Within PBE+U, tetragonal K2NiF4 in I4/mmm (shear strain of +3% between the [100] and [001] directions) is found to have a magnetic moment of 0.00 μ_B/atom.